Computed values

ωB97M-V/SMD//B3LYP-D4 with no outer waters gives the [Hf(O2)(OH)4(H2O)]²⁻ dianion in the aqueous phase (distorted pentagonal bipyramidal, singlet, ligand bound by 2 O; ligand, in any protonation state: peroxide) a Wiberg bond order of the Hf–O bond to the ligand of 0.59, a smallest Wiberg bond order among the Hf–OH bonds of 0.59, a largest Hf–hydroxide Wiberg bond order of 0.61 and a Wiberg index of the hafnium–water bond of 0.23.
HSE06 hybrid DFT predicts that polar HfO2 (Pca2_1, No. 29) with 12.5% Y occupancy of the cation positions, the dopants grouped on adjoining sites and 3.12% of the O positions left empty to compensate (no external stress, supercell composition Hf28Y4O62) (remark: not checked against measurements) has a BH of 201 GPa and an arithmetic mean of the Voigt and Reuss shear moduli of 92 GPa.
harmonic transition-state theory on r²SCAN+rVV10//rev-vdW-DF2 predicts that the reaction cyclo[CH(SiH2)CHCHCHCH]* → cyclo[CH(SiH)CHCHCHCH]* + H* on Si-terminated tetragonal MoSi2(112) (remark: the same calculation in rev-vdW-DF2 missed its lab check on barriers; the surface itself rearranges; the saddle has no imaginary mode on a rigid slab) has a log10(kf/s⁻¹) at 200 °C of 7.3, a log10(kf/s⁻¹) at 300 °C of 8.4, a log10(kf/s⁻¹) at 400 °C of 9.2 and a base-10 logarithm of the per-site reverse rate constant in s⁻¹ at 300 °C and unit coverages of 7.1.
RPBE on rescaled r²SCAN geometries gives O at an interstitial site (O_{i}) in IrSi (space group Pnma, no. 62) (another low-lying interstitial site, oxygen adjacent to 2 silicon and 1 iridium atoms, 1.39 Å from the nearest silicon position in the perfect crystal) (remark: not checked against measurements) an energy above the r2SCAN ground-state configuration (O coordinated by 1 Si and 3 Ir, ZPE not included) of -0.04 eV.
PBEsol ΔSCF on HSE06 geometries gives a Si atom (bonded to 1 F at 1.66 Å, 1 N at 1.73 Å and 2 Si at 2.33 to 2.37 Å; bonded to the added F; 1.3 Å into the Si from the interface) at a regular Si-Si bond with added 2 F (charge 0; 1.3 Å into the Si from the interface) in a stack of nitrided Si(001)/SiO2 stack (remark: atoms' shifts narrowly missed their lab check; one small model of the interface; the frozen core made Si's shifts 12% too large in test molecules) a Si 2p core-level binding-energy shift ΔEB from the average peak position inside the pristine silicon of 1.68 eV, an initial-state (IS) core-level shift ΔEIS of Si 2p, with the mean binding energy inside the defect-free silicon taken as zero of 1.12 eV and a Si 2p XPS shift, screening part (ref. average peak position inside defect-free silicon) of 0.56 eV.
r2SCAN meta-GGA gives YIr2Si2 (space group I4/mmm, no. 139) (remark: not checked against measurements) a λ of 0.347, a transport e-ph coupling strength in the a direction, λtr,a of 0.373, a transport electron-phonon coupling constant λtr along c of 0.339 and an ω_log of 20.7 meV.
HSE06 hybrid DFT predicts that B on a lattice site paired with N on a lattice site (B_{Si}–N_{Si}) in Si (lowest-energy structure taken separately for each charge) has an acceptor level (0/1-) above Ev of 0.96 eV, a pressure coefficient of the (0/-1) charge transition level with respect to the valence band edge of -11 meV/GPa and a pressure coefficient of the depth of the (0/-1) charge transition level below the conduction band edge of -6 meV/GPa.
transition-state theory on optB88-vdW//r²SCAN+rVV10 predicts that the reaction Hf(MeCp)2Me(OMe) → C14H19HfO* + H* (by C-H scission, with the H going to the surface's N; Hf(MeCp)2Me(OMe) = methoxo(methyl)bis(methylcyclopentadienyl)hafnium) on clean TiN(100) surface (10 Pa gas pressure, 1.16 nm² cell) (remark: r2SCAN+rVV10 missed its lab check on sticking probabilities; the product can fall back, so it assumes a further step that takes 1 s; with estimated vibrations) has a log10 of the site-normalised net rate (s⁻¹) at 150 °C, parallel reactions not considered of -12.8, a log10 of the site-normalised net rate (s⁻¹) at 250 °C, parallel reactions not considered of -13.6, a log10 of the site-normalised net rate (s⁻¹) at 350 °C, parallel reactions not considered of -14.2 and a log10 of the site-normalised net rate (s⁻¹) at 450 °C, parallel reactions not considered of -14.5.
PBE0-D3(BJ)//ωB97X-D3(BJ) predicts that the gas-phase dissociative electron attachment e⁻ + BCl3(thf) → BCl2(thf)⁻ (rearranged) + Cl (thf: tetrahydrofuran) (remark: not checked against measurements) has a thermochemical onset at 0 K of 3.50 eV.
rev-vdW-DF2 predicts that IrF adsorbed on Ir(111) with an C precoverage of 3.9 nm⁻² (A = 1.03 nm²) (remark: the search may have missed a lower arrangement of the layer) has a nearest-neighbour distance from adsorbate Ir to surface Ir of 2.60 Å and an internal Ir-F bond length of the adsorbate of 1.88 Å.
r²SCAN+rVV10 predicts that the reaction FC6H4NH2 → C6H5FN* + H* (by C-H scission) on Cu(111) (clean surface) (supercell area of 0.88 nm²) has a dTS(C–H) of the bond cleaved in the reaction of 1.67 Å and a lower bound on ν_imag of the transition state of 985 cm^-1.
RPBE on rescaled rev-vdW-DF2 geometries gives substitutional Ni at a top-layer Al site of the Al-terminated Al3Ta(110) surface (remark: the same calculation in rev-vdW-DF2 missed its lab check on pure metals) a formation energy of substitutional Ni with respect to elemental solid Al and ferromagnetic bulk Ni of 0.35 eV and an impurity segregation energy, E(this site) − E(same site type 5.3 Å deep) of 0.17 eV.
r2SCAN meta-GGA predicts that polar orthorhombic (Pca21) ZrO2 with Mg on 3.12% of the cation sites and compensating vacancies on 1.56% of the O sites (biaxially strained (+3%) (111) film, single Zr31MgO63 SQS, coherent polarization reversal, O-crossing path through Pbcm (cation planes traversed)) (remark: the same calculation in r2SCAN+rVV10 missed its lab check; the polar phase is strongly distorted; real films switch at far lower fields) has an intrinsic switching field from the maximum slope of the energy path, forward of 15.2 MV/cm and a theoretical intrinsic coercivity from the steepest slope of the polarization-reversal path, backward of 15.3 MV/cm.
r²SCAN+rVV10 gives the reaction GeH4(g) → GeH3* + H* (dissociative adsorption; GeH3 goes to the Ge atom and H to the Si atom) at the two atoms of one dimer (bare Si and bare Ge) on H-terminated Si(001)-(2×1) except at the reaction site (surface supercell of 2.36 nm²) (remark: this method missed its lab check on barriers) a ΔE‡ (from the adsorbed state) of 0.37 eV, a transition state energy with respect to the isolated reactants of -0.02 eV and a reverse barrier of 2.24 eV.
rev-vdW-DF2//r²SCAN+rVV10 predicts that H2O adsorbed on a full inhibitor layer of ethanol (bound by EtOH + OH* → C2H5O* + H2O; 4.1 per nm²) on amorphous TiO2 with 4.1 OH per nm² (1.46 nm² cell) (remark: r2SCAN+rVV10 missed its lab check on layers' densities and losses; one patch of a glass that a learned potential made) has a non-dissociative adsorption energy (negative if bound) of -0.71 eV.
r2SCAN meta-GGA gives Sn on Ga's site next to interstitial H in beta-Ga2O3 (space group C2/m) (charge 0, at a 6-fold site of Ga, Cs symmetry, local vibrational mode: the 3rd highest of 3, a bend or wag of H across its bonds to Ga and Ga) a harmonic wavenumber ν̃ of 1062 cm^-1.